Calculated properties

We ran DFT-r2SCAN on K2ThH6 (P-62m, No. 189) and found that its mean atomic volume is 15.7 Å^3/atom.